First-principles data

Al2As3In in I-4m2 was studied in PBEsol (remark: doubtful), where its total (electronic + ionic) dielectric constant equals 13.4.
Within LDA, the (10-10) surface plane of wurtzite ClLi (6.8 Å film) is found to have an electron affinity (EA) of 2.15 eV.
The (001) surface plane of monoclinic O2Zr (5.2 Å film) was studied in HSE06@PBE, where its IP equals 8.33 eV.
Within MS2, the (100) surface plane of GeSi4Sn in Imm2 (8.1 Å film, hydrogen-capped) is found to have an electron affinity (EA) of 3.45 eV.
Within PBEsol, HgLiTe in Pnma is found to have a formation energy of -0.45 eV per atom.
Mo4Nb3 in C2/m was studied in PET-MAD-S 1.6 (machine-learned potential) (remark: without LO-TO splitting), where its ω_max(Γ) equals 211 cm-1.
The (001) surface plane of orthorhombic SbZn (8.1 Å film) was studied in r2SCAN, where its mean NN distance equals 2.596 angstrom, its film thickness measured between the outermost atomic centers equals 6.063 angstrom and its minimum nearest-neighbour distance equals 2.581 angstrom.
Se substituting for S (site 5 of 6) in WMoS3Te in P3m1 (1 in 18) was studied in revTPSS, where its calculated HOMO-LUMO gap equals 0.000 eV.
Within HSE06, rhombohedral S2W is found to have a calculated Eg of 1.47 eV. As measured, it has an optical gap of 2.07 eV (3R).
Within PBE, NbO5Ta in Pmc2_1 is found to have a ρ of 4.689 g/cm^3, a mean NN distance of 1.862 angstrom, a cell parameter a of 3.600 angstrom, a b-axis length of 5.762 angstrom, a lattice constant c of 12.08 angstrom and a mean nearest-neighbour (NN) distance of tantalum for a coordination number of 5 of 1.938 angstrom.
AuBe5-type Ni5Zr in F-43m was studied in PW91, where its largest local spin magnetic moment μ_spin equals 0.104 Bohr magnetons.
Within PBE, AlGa2InP4 in Cm is found to have a calculated minimum direct energy gap of 1.423 eV.